Q: What does hybrid DFT (HSE06) give for rhombohedral RbLuS2 in R-3m, No. 166?
A: The calculated minimum vertical gap between the valence and conduction bands is 4.13 eV.